Simulation summary

Si-N bond breaking by H2O (aqueous, Si3N4 cluster model Si(NH2)2(OH)-NHSiH3), etchant at 1 mol/L, no additional explicit waters, associative path; ωB97M-V/SMD//B3LYP-D4 (remark: this method missed its lab check); electronic energy of the reactant complex relative to the separated reactants: -20.3 kJ/mol; electronic energy of the first transition state relative to the separated reactants (Si-O forms and H transfer): 61.1 kJ/mol; electronic energy of the intermediate relative to the separated reactants (adduct): -55.9 kJ/mol; electronic energy of the second transition state relative to the separated reactants (Si-N breaks and H transfer): 59.3 kJ/mol; electronic energy of the product complex relative to the separated reactants: -51.3 kJ/mol
breaking of the Al-O bond in a cluster model of Al2O3, AlF2(H2O)-OAl(OH)2(H2O), on reaction with HF2⁻ in the aqueous phase, 3 additional explicit water molecules, 1 M etchant, pathway in which the metal first binds the incoming group; ωB97M-V/SMD//B3LYP-D4 (remark: this method missed its lab check; includes the metal's uptake of water; the metal may hold too few waters; forms with a further bridge, which can be much lower, were left out); electronic energy of the reactant complex relative to the separated reactants: -118.1 kJ/mol; electronic energy of the first transition state relative to the separated reactants (Al-F forms and 2 H transfers): -93.1 kJ/mol; electronic energy of the second intermediate relative to the separated reactants (with the bond whole and a new group other than water on the metal): -171.2 kJ/mol
the aqueous cleavage of the Si-N bond of SiF3-NHCH3 (a cluster model of SiCN) by H3PO4, 3 further explicit waters, etchant at 1 mol/L, associative path; ωB97M-V/SMD//B3LYP-D4 (remark: this method missed its lab check); electronic energy of the reactant complex relative to the separated reactants: -29.2 kJ/mol; electronic energy of the first intermediate relative to the separated reactants (adduct): -45.2 kJ/mol; electronic energy of the second transition state relative to the separated reactants (2 H transfers): -43.1 kJ/mol; electronic energy of the second intermediate relative to the separated reactants (adduct): -122.7 kJ/mol; electronic energy of the third transition state relative to the separated reactants (Si-O forms): -112.0 kJ/mol; electronic energy of the third intermediate relative to the separated reactants (adduct): -151.4 kJ/mol
acid hydrolysis of the Hf–O bond in the HfO2 cluster model Hf(OH)3-OHf(OH)3 by aqueous H3O⁺, microsolvated by 2 additional H2O, c(etchant) = 1 mol/L, bond hydrolysis; ωB97M-V/SMD//B3LYP-D4 (remark: this method missed its lab check; includes the metal's uptake of water; the metal may hold too few waters; forms with a further bridge, which can be much lower, were left out); electronic energy of the reactant complex relative to the separated reactants: -179.4 kJ/mol; electronic energy of the transition state relative to the separated reactants (Hf-O breaks): -121.4 kJ/mol; electronic energy of the product complex relative to the separated reactants: -129.8 kJ/mol